Computed values

Nb⁻ + OH channel in DEA to Nb(OH) in the gas phase
functional: ωB97M-V//ωB97X-D3(BJ)
remark: not checked against measurements; an atom's spin-orbit lowering may be too small
thermochemical threshold energy at 0 K: 4.00 eV

AuAl$_2$ (Fm$\bar{3}$m), $\mathrm{H_{i}}$, most favorable position, H surrounded by 1 Au and 2 Al atoms
functional: r²SCAN
shortest H-Au distance: 1.77 Å
shortest H-Al distance: 1.80 Å
distance of H from the nearest ideal Al site: 1.62 Å

Pd_5 cluster on α-cristobalite SiO$_2$(101) with 4.9 single silanols per nm², energetically preferred 3D or upright adsorption geometry
functional: r2SCAN+rVV10
remark: may include a change of the surface itself; the program warned about an electronic state
shortest Pd-Pd distance within the cluster: 2.53 Å
shortest distance to a surface O atom: 2.24 Å
net Bader charge on the cluster: 0.09 e
net Hirshfeld spin moment on the cluster: 2.0 μB
adhesion energy against the free cluster frozen in this shape (positive if bound): 1.90 eV

electron-attachment-induced cleavage of vapor-phase MoO(NH$_2$) into neutral Mo(NH$_2$) and the atomic oxygen anion
functional: r2SCAN-D4//ωB97X-D3(BJ)
remark: not checked against measurements; a structure keeps a stray imaginary mode
thermochemical threshold energy at 0 K: 5.14 eV

wurtzite AlN, $\mathrm{B_{Al}}$-$\mathrm{C_{N}}$ associate, charge -1, atom: C with 1 B at 1.63 Å and 3 Al at 1.94 to 1.95 Å, part of the defect
functional: r2SCAN ΔSCF
remark: such values missed their lab check
core-level C 1s binding-energy shift (relative to C on N's site at charge -1): 0.50 eV
initial-state part of the C 1s shift (relative to C on N's site at charge -1): 0.48 eV
final-state (screening) part of the C 1s shift (relative to C on N's site at charge -1): 0.02 eV

clean Si(100)-p(2×2) surface with asymmetric dimers, surface Si atom (bonded to 3 Si, and to C of the adsorbate; 0.5 Å below the adsorbate-free surface's top heavy atom) beside reacted Mo(CO)6 (split into C5MoO5 (on Si) and CO (on Si)), adsorbed at a surface density of 0.85 × 10¹⁴ per cm²
functional: r2SCAN+rVV10
remark: other products may be lower
shortest bond length Si-Si: 2.39 Å
longest bond length Si-Si: 2.44 Å
bond length Si-C (to the adsorbate): 1.85 Å

the gas-phase dissociative electron attachment e⁻ + SnH2F2 → SnH2F⁻ + F
functional: r2SCAN-D4//ωB97X-D3(BJ)
remark: not checked against measurements
thermochemical threshold energy at 0 K: 2.71 eV

freestanding (011)-oriented HfO$_2$ thin film 8 cation layers thick, cut from the ferroelectric orthorhombic Pca2_1 phase, polarization along c, H$_2$O adsorbed on both sides, 4 per side per 37 Å² surface cell
functional: r2SCAN+rVV10
remark: not checked against measurements
mean bond length of OH bound to 3 cations (at the polarization's positive face): 2.24 Å
mean Bader charge of OH bound to 3 cations (at the polarization's positive face): -0.68 e
mean Bader charge of H2O bound to no cations (at the polarization's positive face): 0.00 e
mean bond length of H2O bound to 1 cation (at the polarization's positive face): 2.31 Å
mean Bader charge of H2O bound to 1 cation (at the polarization's positive face): 0.00 e

B segregated at the Σ9 (221)[1$\bar{1}$0] symmetric tilt grain boundary in fcc Rh, one impurity atom per 0.87 nm²
functional: RPBE
remark: the same calculation in r2SCAN missed its lab check
segregation energy from an interstitial site in bulk Rh (negative if bound) (most stable site): -0.91 eV

an O vacancy with added NH near the interface of amorphous Al2O3 on amorphous InGaZnO4, 0.2 Å into the amorphous InGaZnO4 from interface 1
functional: HSE
remark: one site in one model
net spin moment (charge state 0): 0.00 μB

the gas-phase dissociative electron attachment e⁻ + AsH2(SMe) → AsH(SMe) + H⁻
functional: r2SCAN-D4//ωB97X-D3(BJ)
remark: not checked against measurements
thermochemical threshold energy at 0 K: 2.05 eV

P21/c-phase Hf$_{0.5}$Zr$_{0.5}$O$_2$ with 6.25% of cation sites La, 3.12% of cation sites Ce and 1.56% of O sites vacant to compensate charge, fully relaxed Zr$_{15}$Hf$_{14}$La$_2$CeO$_{63}$ supercell, one special quasi-random structure
functional: GGA-PBEsol
mean static permittivity (at fixed strain): 21.1
lowest principal static permittivity (at fixed strain): 17.7
middle principal static permittivity (at fixed strain): 22.0
highest principal static permittivity (at fixed strain): 23.5

gaseous RhCp
functional: ωB97M-V//ωB97X-D3(BJ)
remark: the singlet is spin-contaminated, so the true gap may be twice this
energy of the singlet relative to the triplet: 27.8 kJ/mol

one molybdenum atom incorporated on the nickel sublattice of NiAl at 0.2 Å below the Al/Ni-terminated (110) face
functional: BEEF-vdW on rescaled rev-vdW-DF2 geometries
remark: the same calculation in rev-vdW-DF2 missed its lab check on pure metals
substitution energy (Mo taken from solid Mo, Ni returned to ferromagnetic solid Ni): 1.76 eV
segregation energy (from the like site 4.2 Å deep, negative if this site is favored): 0.10 eV

3R-InSe, $\mathrm{Ru_{i}}$, using elemental reference phases for the atomic chemical potentials
functional: r2SCAN+rVV10 with HSE06 band edges
remark: a lower state may be missing; not checked against measurements
formation energy with Fermi level in mid gap: 1.93 eV
most stable charge with Fermi level in mid gap: 0.00 e

wurtzite GaN (P63mc), vacancy of Ga next to a vacancy of N, net spin 1 μB at charge +3 and 2 μB at charge +2
functional: DD-r2SCAN
remark: the spin is unsure; may be a broken-symmetry spin state; such barriers missed their lab check, and real ones can be far lower
classical capture barrier from the configuration-coordinate curves (hole capture at charge +2): 0.02 eV
Marcus capture barrier (hole capture at charge +2): 0.01 eV

Au lattice-matched in-plane to an Ag(110) substrate, 3 ML
functional: r2SCAN+rVV10
work function: 5.06 eV
shortest distance from the first layer to substrate Ag: 2.86 Å
Bader charge per atom of the first layer: -0.14 e
magnitude of the top layer's Hirshfeld spin moment per atom: 0.00 μB
top layer's d-band centre relative to the Fermi level: -3.49 eV

amorphous In-Ga-Zn-O (In:Ga:Zn = 3:1:2), Zn atom (bonded to 5 O; 3.27 Å from the defect) at interstitial H (charge -1; as a hydroxyl; nearest metals Zn at 2.3 Å, Zn at 2.5 Å, In at 2.8 Å, In at 2.8 Å and Zn at 2.9 Å)
functional: LAK on r2SCAN geometries
remark: such values missed their lab check; a learned potential made the glass; it may ionize in a larger cell; metals trap two of the electrons, and in HSE06 such forms are almost never as stable as charge +1
quadrupole coupling C_Q of ⁶⁷Zn: -28.0 MHz

isolated neutral Na–Ge atom pair, lowest-lying state found, measured from the free-atom dissociation limit
functional: scalar-relativistic CCSD(T)
remark: not checked against measurements
interaction energy (1.6 Å apart): 5.814 eV
interaction energy (1.8 Å apart): 2.430 eV
interaction energy (2 Å apart): 0.487 eV
interaction energy (2.2 Å apart): -0.566 eV
interaction energy (2.4 Å apart): -1.079 eV

V_O in a-In-Ga-Zn-O (In:Ga:Zn = 3:1:1), N = 168 atoms, sample 4, E$_F$ − E$_{CBM}$ = 0, with respect to ½O$_2$
functional: DD-PBE0
remark: a learned potential made the glass; not checked against measurements; the highest saddle's energy is only estimated
lowest formation energy plus long-range migration barrier (charge +2): 3.73 eV

iron-doped tetragonal HfO$_2$ (space group P42/nmc) with Fe on 18.8% of its cation sites and compensating vacancies on 4.69% of its O sites, fully relaxed Hf$_{26}$Fe$_6$O$_{61}$ supercell, one special quasi-random structure
functional: HSE06 on r2SCAN+rVV10 geometries
remark: not checked against measurements; the tetragonal cell is distorted, and is tetragonal only on average
computed band gap (counting any defect levels): 3.53 eV

Si-site Sb at the coincidence heterointerface of CoSi$_2$(111) (Si termination) with TaN(0001) (WC prototype, N termination), areal solute density 1/0.86 nm⁻², commensurate 7:12 surface cells, θ = 10.9°, ε(TaN) = -2.2%, -2.2%
functional: r²SCAN
remark: not checked against measurements; an idealized interface, with no sites tried inside the TaN; a lower structure may exist; the clean interface may be only metastable
segregation energy from a substitutional site in bulk CoSi2 (negative if bound) (most stable site): -0.73 eV

isolated neutral S–Co atom pair, lowest-lying state found, measured from the free-atom dissociation limit
functional: scalar-relativistic LDA
remark: not checked against measurements
interaction energy (0.5 Å apart): 828.8 eV
interaction energy (0.6 Å apart): 477.2 eV
interaction energy (0.7 Å apart): 269.6 eV
interaction energy (0.8 Å apart): 149.4 eV
interaction energy (0.9 Å apart): 85.25 eV
interaction energy (1 Å apart): 50.10 eV

diamond-cubic Ge, $\mathrm{Bi_{Ge}}$
functional: DD-RSH-CAM
remark: this method missed its lab check
highest stable charge: 1 e
lowest stable charge: 0.00 e